DFT results

## RuNi3Si4 (Pm), Mössbauer hyperfine parameters of 99Ru
r²SCAN results
isomer shift against Ru metal (Ru): -0.30 mm/s
quadrupole coupling (Ru): 0.63 mm/s
field gradient Vzz (Ru): 8.10 ×10²¹ V/m²
field gradient's asymmetry (Ru): 0.86